With r²SCAN + spin-orbit coupling, we obtain for TlBi<sub>3</sub>O<sub>4</sub>Cl<sub>2</sub> (space group Amm2) a hole-band spin splitting of 9 meV, a CB spin splitting of 85 meV and a spin-splitting strength α in the conduction band of 0.91 eV Å.
Calculations on AgSbF6 (space group R-3) with r²SCAN + spin-orbit coupling yield a hole-band spin splitting of 0.00 meV, a valence-band spin-splitting coefficient α of 0.00 eV Å, a CB spin splitting of 0.00 meV and a spin-splitting strength α in the conduction band of 0.00 eV Å.
With r²SCAN + spin-orbit coupling, we obtain for Sr<sub>3</sub>MoN<sub>4</sub> (space group Pmn2<sub>1</sub>) a hole-band spin splitting of 0.00 meV and a CB spin splitting of 2 meV.
With r²SCAN + spin-orbit coupling, we obtain for NaPtRhO<sub>4</sub> (space group Imma) a hole-band spin splitting of 0.00 meV, a valence-band spin-splitting coefficient α of 0.00 eV Å, a CB spin splitting of 0.00 meV and a spin-splitting strength α in the conduction band of 0.00 eV Å.
Calculations on wurtz-stannite Ag<sub>2</sub>CdGeS<sub>4</sub> with r²SCAN + spin-orbit coupling yield a hole-band spin splitting of 1 meV, a valence-band spin-splitting coefficient α of 0.05 eV Å, a CB spin splitting of 0.00 meV and a spin-splitting strength α in the conduction band of 0.06 eV Å.
With r²SCAN + spin-orbit coupling, we obtain for C<sub>11</sub>H<sub>18</sub>Cl<sub>2</sub>N<sub>4</sub>OZn (space group P-1) a hole-band spin splitting of 0.00 meV, a valence-band spin-splitting coefficient α of 0.00 eV Å, a CB spin splitting of 0.00 meV and a spin-splitting strength α in the conduction band of 0.00 eV Å.
Calculations on Cs<sub>2</sub>LiAsBr<sub>6</sub> (space group Fm-3m) with r²SCAN + spin-orbit coupling yield a hole-band spin splitting of 0.00 meV, a valence-band spin-splitting coefficient α of 0.00 eV Å, a CB spin splitting of 0.00 meV and a spin-splitting strength α in the conduction band of 0.00 eV Å.
With r²SCAN + spin-orbit coupling, we obtain for LiHgVO<sub>4</sub> (space group P-42<sub>1</sub>m) a hole-band spin splitting of 22 meV, a CB spin splitting of 0.00 meV and a spin-splitting strength α in the conduction band of 0.06 eV Å.
With r²SCAN + spin-orbit coupling, we obtain for SrHfF6 (space group Cmme) a hole-band spin splitting of 0.00 meV, a valence-band spin-splitting coefficient α of 0.00 eV Å, a CB spin splitting of 0.00 meV and a spin-splitting strength α in the conduction band of 0.00 eV Å.
Calculations on C<sub>21</sub>H<sub>16</sub>O<sub>2</sub>S (space group P1) with r²SCAN + spin-orbit coupling yield a hole-band spin splitting of 0.00 meV and a CB spin splitting of 0.00 meV.
With r²SCAN + spin-orbit coupling, we obtain for Na<sub>3</sub>Sn<sub>2</sub>ClF<sub>6</sub> (space group R-3c) a hole-band spin splitting of 0.00 meV, a valence-band spin-splitting coefficient α of 0.00 eV Å, a CB spin splitting of 0.00 meV and a spin-splitting strength α in the conduction band of 0.00 eV Å.
Calculations on CaBi2Ta2O9 (space group Cmc21) with r²SCAN + spin-orbit coupling yield a hole-band spin splitting of 8 meV, a CB spin splitting of 48 meV and a spin-splitting strength α in the conduction band of 0.52 eV Å.
With r²SCAN + spin-orbit coupling, we obtain for Ba<sub>2</sub>Ga<sub>3</sub>Te<sub>6</sub>O<sub>16</sub>F<sub>5</sub> (space group P4/mbm) a hole-band spin splitting of 0.00 meV, a valence-band spin-splitting coefficient α of 0.00 eV Å, a CB spin splitting of 0.00 meV and a spin-splitting strength α in the conduction band of 0.00 eV Å.
With r²SCAN + spin-orbit coupling, we obtain for FrRbAg<sub>2</sub>Te<sub>2</sub> (space group P-3m1) a hole-band spin splitting of 0.00 meV, a valence-band spin-splitting coefficient α of 0.00 eV Å, a CB spin splitting of 0.00 meV and a spin-splitting strength α in the conduction band of 0.00 eV Å.
With r²SCAN + spin-orbit coupling, we obtain for C<sub>2</sub>H<sub>3</sub>KN<sub>10</sub>O<sub>3</sub> (space group P2<sub>1</sub>/c) a hole-band spin splitting of 0.00 meV, a valence-band spin-splitting coefficient α of 0.00 eV Å, a CB spin splitting of 0.00 meV and a spin-splitting strength α in the conduction band of 0.00 eV Å.
Calculations on Rb<sub>2</sub>CaZnAs<sub>2</sub> (space group Ibam) with r²SCAN + spin-orbit coupling yield a hole-band spin splitting of 0.00 meV, a valence-band spin-splitting coefficient α of 0.00 eV Å, a CB spin splitting of 0.00 meV and a spin-splitting strength α in the conduction band of 0.00 eV Å.